Relaxed structures from a DFT study of B on Be's site next to a vacancy of Be in BeO (P63mc)

They can include metastable forms and reference structures, such as a clean host or a free molecule. Learned potentials proposed many of the starting structures, and made any amorphous part.

A periodic cell (BBe148O150, charge +1, net moment 2 μB), relaxed in HSE06:
299
Lattice="13.4213 0 0 -6.7107 11.6232 0 0 0 13.0724" pbc="T T T"
Be 5.367 1.549 0.003
Be 0 1.551 0.003
Be 2.684 1.551 0.003
Be 1.341 3.876 0.003
Be 4.024 3.875 0.004
Be -0.002 6.2 0.001
Be 2.679 6.2 0.005
Be 5.362 6.2 0.007
Be -4.029 8.526 0.002
Be -1.344 8.523 0.002
Be 1.338 8.524 0.003
Be 4.02 8.526 0.007
Be 6.709 8.529 0.007
Be -2.684 10.849 0.003
Be -0.002 10.847 0.002
Be 2.681 10.847 0.004
Be -5.369 10.852 0.005
Be 5.365 10.851 0.006
O -0.001 1.551 1.647
O 2.684 1.551 1.648
O 5.369 1.55 1.647
O 8.052 1.552 1.639
O 10.736 1.553 1.639
O -1.345 3.874 1.638
O 1.341 3.874 1.648
O 4.026 3.874 1.649
O 6.713 3.874 1.642
O 9.395 3.875 1.634
O -2.687 6.197 1.637
O -0.003 6.198 1.647
O 2.682 6.199 1.65
O 8.053 6.198 1.638
O -4.027 8.524 1.649
O -1.344 8.524 1.647
O 1.34 8.524 1.648
O 4.023 8.525 1.65
O -5.369 10.85 1.649
O -2.684 10.849 1.648
O -0.001 10.85 1.647
O 2.682 10.85 1.648
O 5.366 10.85 1.649
O 5.367 6.199 1.652
O 6.709 8.526 1.652
Be 1.342 0.776 2.18
Be 4.026 0.775 2.179
Be 6.71 0.775 2.177
Be 9.394 0.776 2.174
Be 12.079 0.777 2.177
Be -0.001 3.1 2.177
Be 2.683 3.099 2.18
Be 5.368 3.099 2.175
Be 8.053 3.099 2.168
Be 10.739 3.1 2.169
Be -1.345 5.424 2.174
Be 1.34 5.424 2.179
Be 4.023 5.424 2.179
Be 6.713 5.425 2.17
Be 9.395 5.426 2.167
Be -2.684 7.747 2.174
Be -0.002 7.748 2.179
Be 2.681 7.749 2.18
Be 8.053 7.748 2.172
Be 5.365 7.751 2.177
Be -4.026 10.075 2.178
Be -1.343 10.073 2.179
Be 1.34 10.073 2.18
Be 4.024 10.075 2.18
Be 6.71 10.077 2.179
O 1.342 0.775 3.828
O 4.028 0.776 3.828
O 6.713 0.776 3.827
O 9.395 0.776 3.825
O 12.078 0.776 3.826
O -0.001 3.1 3.827
O 2.686 3.1 3.829
O 5.371 3.101 3.827
O 8.053 3.097 3.816
O 10.74 3.097 3.817
O -1.344 5.421 3.825
O 1.342 5.423 3.827
O 4.027 5.424 3.827
O 6.716 5.424 3.83
O 9.395 5.424 3.819
O -2.684 7.745 3.825
O -0.002 7.748 3.827
O 2.683 7.749 3.828
O 5.366 7.75 3.825
O 8.053 7.744 3.83
O -4.026 10.074 3.826
O -1.342 10.073 3.828
O 1.341 10.074 3.827
O 4.025 10.074 3.828
O 6.71 10.075 3.827
Be 8.054 1.548 4.35
Be 10.738 1.549 4.35
Be 6.714 3.87 4.34
Be 9.399 3.872 4.33
Be 5.365 6.202 4.343
Be 8.062 6.195 4.346
Be -4.021 8.525 4.344
Be 6.706 8.526 4.343
Be 0.001 1.55 4.355
Be 2.685 1.55 4.357
Be 5.369 1.549 4.354
Be -1.342 3.874 4.352
Be 1.342 3.874 4.357
Be 4.027 3.874 4.355
Be -2.683 6.196 4.357
Be 0 6.198 4.355
Be 2.682 6.199 4.356
Be -1.342 8.522 4.357
Be 1.34 8.523 4.356
Be 4.022 8.525 4.355
Be -5.368 10.85 4.355
Be -2.683 10.849 4.356
Be -0.001 10.847 4.357
Be 2.682 10.847 4.354
Be 5.367 10.849 4.355
O 0 1.548 6.006
O 2.687 1.55 6.007
O 5.373 1.552 6.006
O 8.056 1.558 6.013
O 10.736 1.553 6.01
O -1.351 3.867 6.014
O 1.342 3.872 6.008
O 4.035 3.875 6.009
O 6.728 3.873 6.006
O 9.399 3.861 5.971
O -2.687 6.191 6.009
O 0 6.196 6.004
O 2.686 6.198 6.006
O 5.373 6.201 5.999
O 8.066 6.191 6.033
O -4.026 8.521 5.998
O -1.346 8.52 6.008
O 1.34 8.523 6.005
O 4.026 8.524 6.007
O 6.709 8.521 5.999
O -5.368 10.846 6.007
O -2.684 10.848 6.006
O 2.683 10.85 6.005
O 5.367 10.85 6.006
O 0 10.851 6.008
Be 1.344 0.775 6.535
Be 4.028 0.775 6.534
Be 6.712 0.776 6.533
Be 9.397 0.769 6.531
Be 12.081 0.776 6.533
Be 0.001 3.096 6.534
Be 2.686 3.098 6.535
Be 5.375 3.097 6.529
Be 8.078 3.106 6.497
Be 10.727 3.099 6.503
Be -1.338 5.424 6.538
Be 1.342 5.423 6.535
Be 4.024 5.425 6.529
Be 6.722 5.432 6.469
Be -2.685 7.739 6.533
Be -0.001 7.746 6.534
Be 2.68 7.749 6.535
Be 8.055 7.742 6.465
Be 5.363 7.753 6.531
Be -4.024 10.075 6.529
Be -1.343 10.071 6.535
Be 1.34 10.071 6.535
Be 4.024 10.074 6.534
Be 6.709 10.078 6.529
Be 9.414 5.387 6.56
O 6.558 5.352 8.144
O 8.039 7.935 8.14
O 1.343 0.775 8.185
O 4.035 0.779 8.184
O 6.728 0.794 8.186
O 9.396 0.767 8.185
O 12.069 0.788 8.184
O -0.014 3.097 8.184
O 2.693 3.1 8.184
O 5.406 3.108 8.185
O 10.65 3.114 8.22
O 8.173 3.163 8.215
O 9.513 5.215 8.172
O -1.32 5.419 8.185
O 1.347 5.422 8.183
O 4.03 5.427 8.184
O -2.7 7.718 8.183
O -0.002 7.746 8.182
O 2.68 7.75 8.185
O 5.359 7.756 8.189
O -4.025 10.068 8.184
O -1.343 10.07 8.184
O 1.339 10.073 8.183
O 4.023 10.076 8.185
O 6.704 10.08 8.184
Be 0.001 1.55 8.72
Be 5.376 1.544 8.723
Be 8.078 1.524 8.729
Be 10.725 1.523 8.731
Be 2.687 1.55 8.718
Be -1.325 3.893 8.724
Be 1.345 3.875 8.716
Be 4.031 3.875 8.722
B 9.427 3.893 8.697
Be -2.691 6.158 8.717
Be 0.007 6.2 8.718
Be 2.672 6.204 8.722
Be -1.341 8.512 8.716
Be 1.335 8.523 8.717
Be 4.005 8.534 8.722
Be 0.002 10.846 8.717
Be 2.679 10.837 8.719
Be -5.368 10.854 8.723
Be -2.674 10.853 8.721
Be 5.355 10.859 8.721
Be 6.742 3.848 8.765
Be 5.311 6.25 8.764
Be -3.967 8.535 8.759
Be 6.639 8.556 8.763
O 9.401 3.874 10.218
O -0.001 1.55 10.362
O 10.735 1.547 10.361
O 2.686 1.551 10.362
O 5.371 1.552 10.361
O 8.056 1.552 10.357
O -1.342 3.874 10.355
O 1.342 3.874 10.36
O 4.03 3.876 10.361
O 6.718 3.874 10.364
O -2.687 6.197 10.353
O -0.001 6.199 10.363
O 2.68 6.2 10.363
O 5.352 6.209 10.372
O 8.02 6.221 10.439
O -4.025 8.527 10.368
O -1.346 8.522 10.359
O 1.337 8.524 10.362
O 4.019 8.528 10.365
O 6.692 8.537 10.372
O -5.37 10.849 10.364
O 2.681 10.849 10.362
O -2.685 10.85 10.362
O -0.002 10.851 10.36
O 5.364 10.853 10.362
Be 9.368 5.47 10.839
Be 1.344 0.777 10.899
Be 4.025 0.775 10.899
Be 6.706 0.77 10.899
Be 9.395 0.766 10.904
Be 12.084 0.773 10.901
Be 0.007 3.098 10.897
Be 2.684 3.099 10.897
Be 5.363 3.098 10.903
Be 8.04 3.09 10.884
Be 10.76 3.089 10.879
Be -1.343 5.43 10.896
Be 1.339 5.424 10.899
Be 4.016 5.425 10.907
Be 6.71 5.447 10.893
Be -2.684 7.747 10.899
Be -0.003 7.748 10.897
Be 8.04 7.748 10.89
Be 2.677 7.75 10.901
Be 5.356 7.757 10.916
Be -4.027 10.078 10.904
Be -1.344 10.072 10.896
Be 1.338 10.071 10.898
Be 4.022 10.075 10.901
Be 6.707 10.084 10.907
O 1.342 0.777 12.541
O 4.027 0.776 12.541
O 6.712 0.777 12.538
O 9.393 0.775 12.538
O 12.077 0.779 12.54
O -0.002 3.101 12.538
O 2.684 3.1 12.54
O 5.369 3.1 12.54
O 8.062 3.105 12.513
O 10.728 3.105 12.511
O -1.344 5.424 12.535
O 1.339 5.424 12.541
O 4.021 5.424 12.545
O 6.698 5.423 12.547
O 9.392 5.415 12.508
O -2.687 7.747 12.539
O -0.003 7.749 12.541
O 2.681 7.75 12.543
O 5.364 7.752 12.55
O 8.049 7.761 12.549
O -4.027 10.077 12.543
O -1.343 10.074 12.54
O 1.34 10.074 12.541
O 4.024 10.076 12.543
O 6.707 10.08 12.545
Be 8.053 1.55 13.068
Be 10.735 1.551 13.068
Be -1.343 3.878 13.066
Be 6.709 3.879 13.068
Be 9.395 3.881 13.063
Be -2.689 6.197 13.061
Be 8.048 6.201 13.054

A periodic cell (BBe148O150, net moment 1 μB), relaxed in HSE06:
299
Lattice="13.4213 0 0 -6.7107 11.6232 0 0 0 13.0724" pbc="T T T"
Be 0 1.549 -0.001
Be 2.681 1.546 0
Be 10.737 1.547 -0.001
Be -1.34 3.875 -0.001
Be -1.341 8.525 -0.001
Be -0.001 10.846 -0.001
Be -5.367 10.853 0
O -0.001 1.55 1.649
O 5.368 1.553 1.645
O 8.049 1.551 1.646
O 10.734 1.551 1.647
O -1.345 3.876 1.647
O 1.338 3.874 1.65
O 6.709 3.888 1.615
O 9.393 3.875 1.642
O -2.688 6.201 1.646
O 8.04 6.193 1.615
O -4.03 8.522 1.645
O -1.346 8.526 1.648
O -2.685 10.848 1.647
O -0.004 10.85 1.648
O 5.366 10.852 1.65
O 2.682 1.545 1.651
O 4.017 3.865 1.655
O -0.01 6.202 1.65
O 2.667 6.201 1.657
O 1.337 8.526 1.65
O 4.016 8.537 1.657
O 6.714 8.536 1.655
O -5.365 10.852 1.651
O 2.677 10.855 1.65
O 5.354 6.207 1.847
Be 1.341 0.775 2.18
Be 4.025 0.775 2.178
Be 6.707 0.775 2.177
Be 9.392 0.777 2.179
Be 12.078 0.776 2.178
Be -0.002 3.1 2.178
Be 2.676 3.091 2.177
Be 5.362 3.102 2.165
Be 8.052 3.097 2.163
Be 10.737 3.099 2.177
Be -1.345 5.425 2.179
Be 1.329 5.426 2.176
Be 3.948 5.387 2.17
Be 6.766 5.392 2.171
Be 9.396 5.426 2.163
Be -2.686 7.751 2.177
Be -0.003 7.751 2.178
Be 2.679 7.752 2.177
Be 5.361 7.834 2.17
Be 8.047 7.752 2.165
Be -4.027 10.075 2.178
Be -1.344 10.074 2.178
Be 1.339 10.074 2.178
Be 4.018 10.084 2.176
Be 6.714 10.085 2.177
O 1.34 0.776 3.829
O 4.026 0.775 3.827
O 6.709 0.776 3.825
O 9.392 0.778 3.827
O 12.077 0.777 3.827
O -0.003 3.1 3.827
O 2.681 3.099 3.829
O 5.369 3.101 3.819
O 8.048 3.102 3.815
O 10.733 3.101 3.825
O -1.346 5.425 3.827
O 1.337 5.425 3.83
O 4.02 5.423 3.825
O 6.71 5.424 3.816
O 9.39 5.427 3.815
O -2.686 7.749 3.825
O -0.003 7.75 3.828
O 8.051 7.747 3.819
O 2.681 7.751 3.831
O 5.366 7.754 3.825
O -4.027 10.073 3.827
O -1.344 10.074 3.827
O 1.34 10.075 3.828
O 4.023 10.077 3.83
O 6.71 10.076 3.829
Be 2.682 1.549 4.359
Be 5.367 1.549 4.355
Be -0.002 1.551 4.359
Be 8.051 1.55 4.354
Be 10.736 1.551 4.358
Be -1.344 3.875 4.358
Be 1.339 3.875 4.36
Be 4.024 3.867 4.357
Be 6.707 3.866 4.352
Be 9.392 3.876 4.35
Be -2.686 6.2 4.354
Be -0.003 6.2 4.36
Be 2.673 6.204 4.361
Be 5.361 6.203 4.359
Be 8.058 6.206 4.352
Be -4.027 8.525 4.355
Be -1.343 8.524 4.358
Be 1.338 8.525 4.36
Be 4.016 8.53 4.361
Be 6.715 8.529 4.357
Be -2.685 10.849 4.358
Be -0.001 10.848 4.358
Be -5.369 10.85 4.359
Be 2.681 10.85 4.36
Be 5.366 10.851 4.36
O -0.001 1.55 6.006
O 2.684 1.55 6.006
O 5.368 1.552 6.004
O 8.052 1.553 6.003
O 10.736 1.551 6.005
O -1.344 3.875 6.005
O 1.342 3.875 6.007
O 4.028 3.876 6.006
O 6.71 3.874 5.997
O 9.392 3.876 6.002
O -2.688 6.198 6.003
O -0.001 6.199 6.007
O 2.686 6.198 6.009
O 5.367 6.2 5.998
O 8.052 6.199 5.997
O -4.029 8.522 6.004
O -1.344 8.523 6.005
O 1.342 8.524 6.007
O 4.028 8.522 6.009
O 6.71 8.521 6.006
O -5.369 10.848 6.006
O -2.685 10.849 6.006
O -0.001 10.849 6.005
O 2.684 10.849 6.007
O 5.368 10.848 6.007
Be 1.341 0.775 6.538
Be 4.026 0.775 6.537
Be 6.71 0.775 6.535
Be 9.395 0.775 6.537
Be 12.079 0.775 6.539
Be 0 3.099 6.539
Be 2.683 3.1 6.539
Be 5.367 3.099 6.535
Be 8.053 3.099 6.532
Be 10.737 3.099 6.535
Be -1.342 5.424 6.537
Be 1.342 5.424 6.542
Be 4.027 5.425 6.544
Be 6.709 5.425 6.517
Be 9.395 5.424 6.532
Be -2.685 7.749 6.535
Be 0 7.749 6.539
Be 2.684 7.749 6.543
Be 5.368 7.748 6.544
Be 8.052 7.75 6.535
Be -4.027 10.074 6.537
Be -1.343 10.073 6.537
Be 1.342 10.073 6.539
Be 4.026 10.073 6.542
Be 6.71 10.074 6.539
O 1.343 0.774 8.183
O 4.029 0.776 8.184
O 6.711 0.776 8.182
O 9.393 0.776 8.184
O 12.079 0.774 8.185
O 0.001 3.1 8.185
O 2.688 3.101 8.184
O 5.377 3.105 8.187
O 8.048 3.106 8.187
O 10.735 3.101 8.182
O -1.344 5.425 8.184
O 1.347 5.425 8.187
O 4.043 5.427 8.197
O 6.712 5.423 8.159
O 9.387 5.425 8.187
O -2.685 7.747 8.182
O 0 7.749 8.184
O 2.687 7.747 8.185
O 5.374 7.733 8.197
O 8.052 7.738 8.187
O -4.026 10.07 8.184
O -1.342 10.073 8.183
O 1.342 10.073 8.184
O 4.028 10.068 8.187
O 6.711 10.069 8.183
Be 0.001 1.549 8.718
Be 8.051 1.549 8.713
Be 10.738 1.548 8.716
Be 2.685 1.55 8.718
Be 5.371 1.551 8.715
Be -1.34 3.875 8.716
Be 1.345 3.876 8.721
Be 4.026 3.876 8.726
Be 6.711 3.891 8.688
Be 9.398 3.873 8.713
Be -2.685 6.2 8.713
Be 0.004 6.2 8.718
Be 2.693 6.2 8.73
Be 5.389 6.187 8.723
Be 8.039 6.19 8.688
Be -4.027 8.52 8.715
Be -1.341 8.523 8.716
Be 1.346 8.521 8.72
Be 4.03 8.515 8.73
Be 6.709 8.523 8.726
Be -5.369 10.847 8.718
Be -2.683 10.848 8.716
Be 0.001 10.847 8.716
Be 2.685 10.845 8.718
Be 5.368 10.845 8.721
O 0.001 1.549 10.362
O 2.686 1.547 10.359
O 10.736 1.549 10.361
O 5.379 1.567 10.36
O 8.045 1.567 10.359
O -1.342 3.875 10.361
O 1.344 3.875 10.364
O 4.029 3.866 10.36
O 9.398 3.873 10.362
O 6.717 3.983 10.373
O 5.498 6.124 10.424
O 7.962 6.139 10.373
O -2.704 6.197 10.359
O 0 6.2 10.36
O 2.708 6.199 10.362
O -4.036 8.506 10.36
O -1.345 8.522 10.361
O 1.345 8.522 10.363
O 4.039 8.503 10.362
O 6.719 8.525 10.36
O -5.365 10.847 10.359
O -2.683 10.847 10.36
O 2.683 10.848 10.36
O 5.369 10.846 10.364
O 0 10.852 10.361
Be 1.344 0.774 10.896
Be 4.026 0.777 10.895
Be 6.71 0.776 10.897
Be 9.395 0.772 10.895
Be 12.08 0.771 10.897
Be 0.004 3.1 10.897
Be 2.682 3.097 10.906
Be 5.342 3.107 10.909
Be 8.076 3.101 10.91
Be 10.747 3.094 10.897
Be -1.34 5.424 10.895
Be 1.353 5.427 10.906
B 6.732 5.411 10.934
Be 9.405 5.403 10.91
Be -2.686 7.748 10.897
Be 0.003 7.748 10.897
Be 2.696 7.742 10.908
Be 8.033 7.768 10.909
Be -4.028 10.072 10.895
Be -1.341 10.073 10.895
Be 1.344 10.07 10.897
Be 4.029 10.062 10.906
Be 6.712 10.076 10.906
Be 4.03 5.401 10.988
Be 5.39 7.757 10.988
O 6.849 5.344 12.351
O 1.343 0.774 12.541
O 4.029 0.772 12.538
O 6.709 0.773 12.539
O 9.392 0.777 12.538
O 12.078 0.779 12.541
O -0.005 3.098 12.541
O 2.668 3.07 12.543
O 5.37 3.096 12.531
O 8.065 3.078 12.535
O 10.739 3.098 12.539
O 3.91 5.35 12.535
O -1.346 5.426 12.538
O 1.312 5.425 12.542
O 9.419 5.424 12.535
O 8.056 7.749 12.531
O -2.683 7.751 12.539
O -0.004 7.752 12.541
O 2.68 7.751 12.543
O 5.374 7.886 12.534
O -4.023 10.072 12.538
O -1.342 10.073 12.539
O 1.337 10.075 12.541
O 4.01 10.099 12.542
O 6.727 10.102 12.543
Be 6.706 3.887 13.025
Be 8.039 6.196 13.025
Be 8.053 1.542 13.071
Be 5.367 1.552 13.069
Be 1.343 3.877 13.067
Be 4.012 3.901 13.064
Be 9.399 3.872 13.069
Be -2.678 6.202 13.071
Be -0.002 6.2 13.071
Be 2.709 6.184 13.06
Be -4.029 8.523 13.069
Be 1.349 8.519 13.07
Be 4.051 8.509 13.06
Be 6.681 8.522 13.064
Be -2.683 10.847 13.071
Be 2.682 10.849 13.071
Be 5.366 10.845 13.067

A periodic cell (BBe148O150, charge -1), relaxed in HSE06:
299
Lattice="13.4213 0 0 -6.7107 11.6232 0 0 0 13.0724" pbc="T T T"
Be 0 1.55 0
Be 2.68 1.55 0.003
Be 8.051 1.548 0.002
Be 10.735 1.548 0
Be 5.366 1.56 -0.001
Be -1.341 3.876 0
Be 9.393 3.875 0
Be -2.684 6.201 0.002
Be -0.001 6.199 0.001
Be -4.036 8.52 -0.001
Be -1.341 8.524 0.001
Be 1.355 8.516 -0.001
Be -2.685 10.848 0
Be 0 10.847 0.001
Be 2.684 10.849 0.001
Be -5.371 10.852 0.003
O -0.001 1.55 1.648
O 5.368 1.552 1.644
O 8.049 1.551 1.647
O 10.734 1.551 1.647
O -1.345 3.876 1.647
O 1.339 3.875 1.648
O 6.71 3.885 1.618
O 9.394 3.875 1.642
O -2.687 6.201 1.647
O 8.043 6.195 1.618
O -4.029 8.523 1.644
O -1.345 8.525 1.648
O 1.338 8.526 1.649
O -2.685 10.848 1.647
O -0.003 10.85 1.648
O 5.367 10.851 1.648
O 2.683 1.546 1.651
O 4.021 3.867 1.651
O -0.008 6.201 1.65
O 2.675 6.202 1.653
O 4.019 8.53 1.653
O 6.715 8.532 1.651
O -5.366 10.851 1.651
O 2.678 10.853 1.65
O 5.368 6.199 1.819
Be 4.06 5.448 2.15
Be 5.364 7.707 2.15
Be 1.342 0.775 2.179
Be 4.026 0.779 2.176
Be 6.707 0.779 2.175
Be 9.391 0.775 2.178
Be 12.078 0.771 2.176
Be 0.003 3.102 2.176
Be 2.691 3.107 2.174
Be 5.364 3.12 2.162
Be 8.039 3.111 2.164
Be 10.734 3.101 2.176
Be -1.344 5.427 2.178
Be 1.352 5.43 2.173
Be 9.378 5.43 2.164
Be 6.665 5.45 2.161
Be -2.69 7.75 2.175
Be 0.002 7.749 2.176
Be 2.696 7.742 2.17
Be 8.033 7.742 2.162
Be -4.031 10.072 2.176
Be -1.344 10.074 2.177
Be 1.343 10.071 2.176
Be 4.026 10.062 2.173
Be 6.707 10.064 2.174
O 1.34 0.776 3.829
O 4.026 0.775 3.826
O 6.709 0.775 3.826
O 9.393 0.777 3.827
O 12.077 0.777 3.827
O -0.003 3.1 3.827
O 2.68 3.096 3.83
O 5.37 3.101 3.822
O 8.052 3.098 3.819
O 10.735 3.1 3.825
O -1.345 5.424 3.827
O 1.334 5.424 3.83
O 9.396 5.425 3.819
O -2.686 7.749 3.826
O -0.003 7.75 3.827
O 2.682 7.75 3.832
O 8.052 7.747 3.822
O -4.027 10.073 3.826
O -1.344 10.074 3.826
O 1.34 10.075 3.827
O 4.023 10.08 3.83
O 6.712 10.079 3.83
O 4.003 5.412 3.856
O 6.732 5.412 3.852
O 5.367 7.774 3.856
Be 9.39 3.877 4.348
Be 5.363 6.202 4.31
Be 10.736 1.55 4.355
Be -0.002 1.55 4.356
Be 2.683 1.552 4.355
Be 5.367 1.557 4.351
Be 8.051 1.553 4.351
Be -1.343 3.875 4.355
Be 1.343 3.877 4.354
Be 4.023 3.882 4.354
Be 6.711 3.878 4.351
Be -2.688 6.198 4.351
Be 0.001 6.199 4.355
Be 2.686 6.195 4.357
Be 8.049 6.197 4.351
Be -4.033 8.521 4.351
Be -1.343 8.523 4.355
Be 1.346 8.521 4.355
Be 4.03 8.524 4.357
Be 6.702 8.523 4.354
Be -5.372 10.848 4.355
Be -2.686 10.849 4.355
Be 0 10.849 4.355
Be 2.685 10.848 4.355
Be 5.367 10.846 4.354
O 2.684 1.549 6.006
O 5.368 1.549 6.004
O -0.001 1.55 6.006
O 8.052 1.551 6.005
O 10.736 1.551 6.005
O -1.344 3.875 6.005
O 1.341 3.874 6.006
O 4.027 3.87 6.013
O 6.711 3.868 6.006
O 9.393 3.875 6.003
O -2.686 6.199 6.005
O -0.002 6.199 6.007
O 2.681 6.2 6.015
O 5.368 6.199 6
O 8.059 6.202 6.006
O -4.026 8.524 6.004
O -1.344 8.524 6.005
O 1.339 8.525 6.005
O 4.024 8.526 6.015
O 6.715 8.525 6.014
O -5.368 10.849 6.006
O -2.685 10.848 6.005
O -0.001 10.849 6.005
O 5.368 10.849 6.006
O 2.683 10.85 6.007
Be 1.342 0.775 6.536
Be 4.026 0.776 6.535
Be 6.709 0.775 6.533
Be 9.394 0.774 6.535
Be 12.079 0.773 6.537
Be 0.001 3.1 6.537
Be 2.685 3.101 6.537
Be 5.367 3.1 6.533
Be 8.051 3.1 6.531
Be 10.736 3.1 6.534
Be -1.342 5.425 6.535
Be 1.344 5.425 6.539
Be 4.032 5.428 6.532
Be 6.705 5.428 6.506
Be 9.393 5.425 6.531
Be -2.685 7.749 6.533
Be 0.001 7.749 6.536
Be 2.684 7.749 6.538
Be 5.368 7.742 6.532
Be 8.052 7.749 6.533
Be -4.028 10.073 6.535
Be -1.343 10.074 6.535
Be 1.342 10.072 6.536
Be 4.026 10.071 6.539
Be 6.71 10.072 6.537
O 1.342 0.775 8.183
O 4.029 0.776 8.184
O 6.711 0.776 8.182
O 9.393 0.777 8.184
O 12.078 0.775 8.184
O -0.001 3.1 8.184
O 2.684 3.1 8.182
O 5.377 3.102 8.186
O 8.049 3.104 8.188
O 10.735 3.101 8.183
O -1.345 5.425 8.184
O 1.343 5.423 8.185
O 4.041 5.427 8.193
O 6.713 5.423 8.156
O 9.389 5.424 8.188
O -2.685 7.748 8.182
O -0.001 7.749 8.183
O 2.683 7.749 8.181
O 5.373 7.735 8.193
O 8.055 7.74 8.186
O -4.027 10.071 8.184
O -1.342 10.073 8.183
O 1.341 10.074 8.183
O 4.027 10.073 8.185
O 6.71 10.073 8.182
Be 0 1.55 8.718
Be 10.737 1.548 8.717
Be 2.684 1.552 8.718
Be 5.371 1.553 8.715
Be 8.051 1.551 8.714
Be -1.341 3.875 8.717
Be 1.345 3.877 8.721
Be 4.025 3.876 8.72
Be 6.71 3.892 8.685
Be 9.396 3.873 8.715
Be -2.686 6.2 8.714
Be 0.003 6.199 8.718
Be 2.692 6.201 8.722
Be 5.389 6.187 8.718
Be 8.037 6.191 8.685
Be -4.028 8.52 8.715
Be -1.341 8.523 8.716
Be 1.346 8.522 8.72
Be 4.028 8.516 8.722
Be 6.708 8.523 8.72
Be -5.371 10.848 8.718
Be -2.684 10.848 8.716
Be 0.001 10.848 8.716
Be 2.685 10.845 8.718
Be 5.368 10.845 8.721
O 4.028 3.859 10.347
O 2.7 6.203 10.348
O 4.031 8.508 10.348
O 6.724 8.53 10.347
O 0 1.55 10.362
O 2.685 1.546 10.359
O 5.378 1.566 10.359
O 8.043 1.568 10.359
O 10.735 1.55 10.361
O -1.344 3.876 10.361
O 1.343 3.875 10.362
O 9.396 3.873 10.363
O 6.716 3.981 10.367
O 5.498 6.124 10.411
O 7.963 6.141 10.367
O -2.705 6.198 10.359
O -0.003 6.201 10.359
O -4.035 8.507 10.359
O -1.347 8.523 10.36
O 1.341 8.524 10.361
O -5.365 10.849 10.359
O -2.683 10.848 10.36
O 5.368 10.847 10.362
O -0.002 10.852 10.36
O 2.681 10.85 10.359
Be 1.344 0.774 10.899
Be 4.026 0.779 10.896
Be 6.709 0.778 10.899
Be 9.393 0.773 10.898
Be 12.079 0.77 10.899
Be 0.004 3.101 10.899
Be 2.684 3.099 10.909
Be 5.34 3.111 10.909
Be 8.071 3.105 10.914
Be 10.744 3.095 10.899
Be -1.342 5.426 10.898
Be 1.355 5.429 10.909
B 6.729 5.413 10.93
Be 9.399 5.406 10.914
Be -2.688 7.748 10.899
Be 0.003 7.749 10.898
Be 2.697 7.741 10.906
Be 8.028 7.767 10.909
Be -4.03 10.072 10.896
Be -1.342 10.073 10.896
Be 1.344 10.07 10.898
Be 4.028 10.06 10.909
Be 6.711 10.073 10.909
Be 4.02 5.398 10.974
Be 5.388 7.768 10.974
O 6.851 5.343 12.339
O 1.342 0.775 12.541
O 4.028 0.772 12.538
O 6.708 0.773 12.539
O 9.389 0.78 12.539
O 12.077 0.781 12.54
O -0.007 3.098 12.54
O 2.664 3.066 12.541
O 5.369 3.098 12.527
O 8.062 3.08 12.536
O 10.738 3.099 12.539
O 3.884 5.337 12.495
O -1.349 5.426 12.539
O 1.304 5.425 12.54
O 9.416 5.425 12.536
O 8.054 7.749 12.527
O -2.684 7.751 12.539
O -0.005 7.753 12.54
O 2.679 7.752 12.536
O 5.373 7.916 12.495
O -4.023 10.073 12.538
O -1.343 10.074 12.539
O 1.336 10.076 12.54
O 4.006 10.106 12.54
O 6.73 10.108 12.541
Be 6.695 3.903 13.041
Be 8.02 6.198 13.041
Be 1.347 3.88 13.068
Be 4.015 3.918 13.07
Be 2.725 6.181 13.066
Be 4.062 8.497 13.066
Be 6.667 8.512 13.07
Be 5.366 10.841 13.068
